Simulation summary

Q: What does r2SCAN+rVV10 give for P15S2 in P-1?
A: The elastic shear modulus is 19 GPa and the Young's modulus is 46 GPa.

Task: estimate the r2SCAN meta-GGA result for NaSr4GdYAl(BO3)6 in P1.
Answer: elastic shear modulus 43 GPa and Young's modulus 110 GPa

Task: estimate the r2SCAN meta-GGA result for Co2Ni2Zn in #139.
Answer: elastic shear modulus 91 GPa and Young's modulus 236 GPa

Q: What does r2SCAN meta-GGA give for NaCu3Mn4O12 in #204?
A: The elastic shear modulus is 112 GPa and the Young's modulus is 290 GPa.